DFT results

At the HSE06 + spin-orbit coupling level, pyrite-type NiAs2 [Pa-3] shows an intrinsic carrier conc. (T = 300 K) of 6.7e+20 per cm³, an intrinsic carrier conc. (T = 600 K) of 7.4e+20 per cm³ and an intrinsic carrier conc. (T = 900 K) of 8.5e+20 per cm³.
At the HSE06 + spin-orbit coupling level, Rh2MoO6 [P42/mnm] shows an intrinsic carrier conc. (T = 600 K) of 5.4e+17 per cm³ and an intrinsic carrier conc. (T = 900 K) of 8.1e+18 per cm³.
At the r²SCAN + spin-orbit coupling level, Ag2CuPO4 [P1, #1] (remark: The undoped crystal's own electrons and holes change the coefficient by 10 μV/K or more up to 10¹⁹ per cm³ at 600 K and up to 10²⁰ at 900 K, and the second set's often at heavier doping and lower temperature too. Those values, of which some even have their sign reversed, hang on the gap, and on giving electrons and holes the same relaxation time. r2SCAN usually makes a gap too narrow. HSE06 gives these bands a gap of 1.60 eV) shows an intrinsic carrier conc. (T = 600 K) of 4e+17 per cm³ and an intrinsic carrier conc. (T = 900 K) of 6.1e+18 per cm³.
According to HSE06 + spin-orbit coupling, HgCd2O3 [R-3m, #166] has an intrinsic carrier conc. (T = 900 K) of 2.8e+16 per cm³.
According to r²SCAN + spin-orbit coupling, Ba2Zn2Sb2O [P63/mmc, #194] (remark: The undoped crystal's own electrons and holes change the coefficient by 10 μV/K or more up to 10¹⁹ per cm³ at 900 K, and the second set's often at heavier doping and lower temperature too. Those values hang on the gap, and on giving electrons and holes the same relaxation time. r2SCAN usually makes a gap too narrow. HSE06 gives these bands a gap of 0.85 eV) has an intrinsic carrier conc. (T = 600 K) of 5e+16 per cm³ and an intrinsic carrier conc. (T = 900 K) of 8.7e+17 per cm³.
According to r²SCAN + spin-orbit coupling, Ag2Ga2GeO6 [C2/m, #12] has an intrinsic carrier conc. (T = 900 K) of 1.7e+16 per cm³.
According to HSE06 + spin-orbit coupling, tetraindium triselenide [Pnnm, #58] has an intrinsic carrier conc. (T = 300 K) of 4.7e+13 per cm³, an intrinsic carrier conc. (T = 600 K) of 3.9e+16 per cm³ and an intrinsic carrier conc. (T = 900 K) of 5.4e+17 per cm³.
According to r²SCAN + spin-orbit coupling, ZnGa2SiAs4 [I-42m] has an intrinsic carrier conc. (T = 600 K) of 1.9e+14 per cm³ and an intrinsic carrier conc. (T = 900 K) of 2.2e+16 per cm³.
At the r²SCAN + spin-orbit coupling level, RbInTe2 [I4/mcm, #140] shows an intrinsic carrier conc. (T = 600 K) of 3e+14 per cm³ and an intrinsic carrier conc. (T = 900 K) of 3.4e+16 per cm³.
At the HSE06 + spin-orbit coupling level, AgF [Pm-3m] shows an intrinsic carrier conc. (T = 900 K) of 1.2e+17 per cm³.
At the r²SCAN + spin-orbit coupling level, Zn3Al2Te6 [R3, #146] shows an intrinsic carrier conc. (T = 900 K) of 1.5e+15 per cm³.
At the r²SCAN + spin-orbit coupling level, TlLuTe2 [R-3m, #166] (remark: The undoped crystal's own electrons and holes change the coefficient by 10 μV/K or more up to 10¹⁸ per cm³ at 900 K, and the second set's often at heavier doping and lower temperature too. Those values hang on the gap, and on giving electrons and holes the same relaxation time. r2SCAN usually makes a gap too narrow. HSE06 gives these bands a gap of 0.79 eV) shows an intrinsic carrier conc. (T = 600 K) of 1e+17 per cm³ and an intrinsic carrier conc. (T = 900 K) of 1.4e+18 per cm³.